Calculated properties

r2SCAN run on NiPtSi4Zr2 (Cmc21) finished: volume = 15.8 Å3/atom
mBEEF run on Al6As7B (R3m) (remark: doubtful: it includes the strain energy of another functional's geometry) finished: E_form = -0.48 eV per atom